Computed values

## chalcopyrite LiGaTe₂
PBEsol results
remark: doubtful
effective mass of electrons: 0.50 mₑ

## Sn₄PtS₁₀ (C2/m), 2D form, 1-layer
r²SCAN+D3(BJ) results
remark: doubtful
effective mass of electrons: 0.50 mₑ

## KCuH2 (I-42d)
LDA results
effective mass of electrons: 0.39 mₑ

## RbNaHg2Br6 (R-3)
PBEsol results
effective mass of electrons: 0.49 mₑ

## GaAl₂PSb₂ (Cm)
r²SCAN-L results
effective mass of electrons: 0.25 mₑ

## ordered Au₂Zn₀.₅Hg₀.₅GeS₄ (Pm)
PBEsol results
effective mass of electrons: 0.39 mₑ

## AgS2TaO7 (Cmcm)
r²SCAN+D3(BJ) results
remark: doubtful
effective mass of electrons: 2.10 mₑ

## SrReO₃ (C2/m)
PBEsol results
effective mass of electrons: 1.79 mₑ

## ordered CsK₀.₅Rb₀.₅Te₂Se (Cm)
r²SCAN results
effective mass of electrons: 0.46 mₑ

## ordered BaAs₁.₅P₁.₅ (Cm)
mBEEF results
effective mass of electrons: 0.43 mₑ

## MgAl₂Se₄ (R3̄m), 2D form, 1-layer
r²SCAN+D4 results
effective mass of electrons: 0.19 mₑ

## CuAuB₂S₄ (P1)
mBJ results
remark: doubtful
effective mass of electrons: 0.93 mₑ

## ordered Mg₀.₄Cd₀.₄Hg₀.₂Se₀.₂Te₀.₈ (C2)
GLLB-SC results
effective mass of electrons: 0.14 mₑ

## Mg₂GeSi₂O₈ (C2/m)
MS1 results
effective mass of electrons: 0.43 mₑ

## Pb4At7I (Cm)
r²SCAN results
effective mass of electrons: 0.24 mₑ

## KBaSb (F4̄3m)
HSE06 results
effective mass of electrons: 0.23 mₑ

## CaZnSiGeN4 (I-4)
PBEsol results
effective mass of electrons: 0.27 mₑ

## Sr₂Al₂O₅ (Ima2)
r²SCAN results
effective mass of electrons: 0.49 mₑ

## Al2Te2Se (I41md)
r²SCAN results
effective mass of electrons: 0.44 mₑ

## ordered Cs₀.₂₅Rb₀.₂₅Li₀.₅Br (Imm2)
PBEsol results
effective mass of electrons: 0.37 mₑ

## BiGaO3 (Pnma)
N12-SX results
remark: doubtful
effective mass of electrons: 0.80 mₑ

## BaSr₄Nb₄O₁₅ (P3m1)
PBEsol results
effective mass of electrons: 0.83 mₑ

## Ag₂CdSiS₄ (Pmn2₁)
LDA results
effective mass of electrons: 0.18 mₑ

## Ga6Te3SeS2 (Cm)
rVV10 results
effective mass of electrons: 0.26 mₑ